Crystal; Case; Theory; Remark; log10 of the first-order rate constant for reaction of the adsorbed species, in s⁻¹, at 400 °C
amorphous SiO2 with 4.1 OH per 100 Å² of surface; "reaction O-H* + MoCl5 → O-MoCl4* + HCl at a full inhibitor layer of methanesulfonic acid (bound by MeSO3H + OH* → CH3SO3* + H2O; 3.4 per nm²), 1.45 nm² cell, gas at 10 Pa"; transition-state theory on optB88-vdW//r2SCAN+rVV10; "not checked against measurements; a higher saddle may lie on the way; one patch of a glass that a learned potential made; the slab has a lower form; with estimated vibrations"; -5.9